First-principles data

Task: estimate the PET-OMAD-S (machine-learned potential) result for Cr3Si-type NiV<sub>3</sub> (-1% uniaxial strain along [111]).
Answer: energy relative to the unstrained cell 0.886 meV/atom and uniaxial stress, positive in tension -2.349 GPa